Crystal	System	Theory	Remark	Change in the mean O 1s − In 3d binding energy difference relative to crystalline In2O3 [eV]	avg. O 1s − Ga 2p BE separation shift (sample minus β-Ga2O3 crystal) [eV]	Change in the mean O 1s − Zn 2p binding energy difference relative to crystalline ZnO [eV]
low-density amorphous structure of InGaZnO4 at 4.75 grams per cubic centimetre	quenched, defect-free, sample ID 7	HSE06 ΔSCF on r²SCAN geometries	such values missed their lab check; a learned potential made the glass	0.08	-0.27	-0.40